Simulation summary

PBE0-D3(BJ)/SMD//B3LYP-D4 predicts that the H₂PO₄⁻ etching step on Si(OH)₂-O in the Si(OH)₂O(SiH₂O)₄ ring model of SiO₂, cleaving its Si-O bond in water (1 M etchant, 3 more waters treated explicitly, associative channel) (remark: this method missed its lab check) has a Gibbs energy barrier at 25 °C (largest rise from the reactants or any minimum reached first) of 49.8 kJ/mol and a log10 of the Eyring rate per bond in s⁻¹ (25 °C, 1 mol/L of etchant) of 4.1.
harmonic transition-state theory on rev-vdW-DF2 predicts that detachment of CH₃C(O)CHC(CH₂)O from the Rh adatom of Rh(CH₃C(O)CHC(CH₂)O)* on Rh(100), with CH₃C(O)CHC(CH₂)O remaining on the surface (remark: this method missed its lab check on barriers; the barrier may be too low, as DFT didn't follow the whole path; an earlier saddle may be higher) has a log10 of the forward rate constant in s⁻¹ (200 °C) of 2.2, a log10 of the forward rate constant in s⁻¹ (300 °C) of 4.0, a log10 of the forward rate constant in s⁻¹ (400 °C) of 5.3 and a log10 of the backward rate constant in s⁻¹ (300 °C, per site at unit coverages) of 5.3.
LAK on r2SCAN geometries predicts that an O atom (bonded to 3 Ga and 1 Zn; to 2 Ga and 1 Zn without the defect; 2.85 Å from the defect) at an O vacancy (charge 0; the missing O was bonded to 2 Ga and 1 Zn; nearest metals Ga at 1.5 Å, Ga at 1.6 Å, Zn at 2.3 Å, Zn at 3.3 Å and Ga at 3.6 Å) in amorphous Ga-Zn oxide (Ga:Zn = 1:1) (remark: such values missed their lab check; a learned potential made the glass) has a quadrupole coupling C_Q of ¹⁷O of -3.44 MHz.
HSE06 hybrid DFT predicts that free-standing WSi₂N₄ monolayer with an Si adatom (remark: not checked against measurements) has a binding energy of the free neutral atom to the sheet (positive if bound) of 0.51 eV.
PW6B95-D3(BJ)//ωB97X-D3(BJ) predicts that the product complex of the gas-phase ligand exchange Cu(dmap)2 + Al(CH3)3 → Cu(dmap)(CH3) + Al(dmap)(CH3)2 (doublet; dmap: 1-dimethylamino-2-propoxide) (remark: not checked against measurements) has an enthalpy at 298 K relative to the separated reactants of -234.6 kJ/mol.
r2SCAN-D4/SMD//B3LYP-D4 with no outer waters predicts that complex formation in water (C₂H₅NO₂ + [TiO(C₂H₄NO₂)(OH)₃(H₂O)]²⁻ → [TiO(C₂H₄NO₂)₂(OH)₂]²⁻ + 2 H₂O) (ligand, in any protonation state: glycinate) (remark: not checked against measurements, and ωB97M-V/SMD's mean absolute error on binding constants is 9.3 log units) has a log10 of the equilibrium constant at 25 °C of 6.8.
HSE06 hybrid DFT gives a defect pair of a sulfur dopant on a nitrogen site and a carbon dopant on a nitrogen site (S_N–C_N) in aluminium nitride (charge +1, spin 1/2, about Cs symmetry, nucleus: C with 4 Al at 1.94 to 2.03 Å, part of the defect and with the most spin) a principal ¹³C hyperfine value (smallest in size) of -26.8 MHz, a principal ¹³C hyperfine value (middle in size) of -28.0 MHz, a principal ¹³C hyperfine value (largest in size) of 144 MHz and a core-polarization part of the isotropic ¹³C hyperfine coupling of -64.4 MHz.
r2SCAN+rVV10 predicts that an isolated HfO₂(100) slab of 8 cation layers cleaved from the bulk polar orthorhombic Pmn21 phase (indexed in a 3.4 × 5.1 × 3.8 Å basis, double-sided H₂O adsorption, 2 per side per 39 Å² cell) (remark: not checked against measurements) has an effective coordination number in cation layer 1 (counted from the surface, mean of both faces) of 5.7, an effective coordination number in cation layer 2 (counted from the surface, mean of both faces) of 6.8, an effective coordination number in cation layer 3 (counted from the surface, mean of both faces) of 6.7 and an effective coordination number in cation layer 4 (counted from the surface, mean of both faces) of 6.7.
DD-r2SCAN gives a defect pair of the nitrogen vacancy and a carbon dopant on a nitrogen site (V_N–C_N) in β-trisilicon tetranitride in P6₃/m (on N bonded to 3 Si at 1.74 Å on average and N bonded to 3 Si at 1.74 Å on average, magnetization 1 μB per cell at charge -1 and 0 μB per cell at charge -2, not the lowest-energy form at charge -1) (remark: the pair isn't bound at some charges; such barriers missed their lab check, and real ones can be far lower) a classical capture barrier from the configuration-coordinate curves (electron capture at charge -1) of 1.00 eV, a Marcus capture barrier (electron capture at charge -1) of 0.68 eV and a Marcus capture barrier (hole capture at charge -2) of 2.48 eV.
r2SCAN+rVV10//rev-vdW-DF2 predicts that dissociation of adsorbed CH₃ into CH₂* and H* on Si-terminated Mo₅Si₃(110) (remark: the same calculation in rev-vdW-DF2 missed its lab check; the barrier may be too low, as DFT didn't follow the whole path) has an activation barrier from the adsorbed reactant of 0.97 eV.
DD-PBE0 on HSE06 geometries predicts that a defect pair of a nitrogen dopant on an oxygen site and a copper dopant on a zinc site (N_O–Cu_Zn) in zinc(II) oxide (charge -1, spin 1/2, about C3v symmetry, nucleus: O with 3 Zn at 1.95 Å and 1 Cu at 2.04 Å, 2.04 Å from the atom with the most spin, mean of 3 alike) has an isotropic ¹⁷O hyperfine coupling a of -10.8 MHz, an axial ¹⁷O hyperfine coupling b (A∥ = a + 2b) of -5.03 MHz, a quadrupole coupling eQVzz/h of ¹⁷O of 0.95 MHz and a net spin on the atom (in its Voronoi cell) of 0.026 electrons.
PBEsol ΔSCF on r2SCAN+rVV10 geometries predicts that a Si atom (in C4H12NSi; bonded to N and 2 C, and to 3 Ta of the surface) of reacted SiMe2(NMe2)2 (split into C4H12NSi (on Ta), C2H5N (on Ta) and H (on Ta)) on clean (110) surface of tantalum (coverage 0.81 × 10¹⁴ cm⁻²) (remark: its lab check passed, but had no case like this; other products may be lower) has a core-level Si 2p3/2 binding energy (from the Fermi level, calibrated to one measured line) of 100.25 eV.